Simulation summary

crystal	symmetry	functional	result
Na₂CdIrO₄	P2/m, monoclinic	DFT-HSE06	calculated least direct gap 1.37 eV
Ba3BiO3I3	P21/m	r²SCAN+rVV10	density 5.60 g/cm³; energy above competing phases 28 meV/atom; cohesive energy 4.48 eV/atom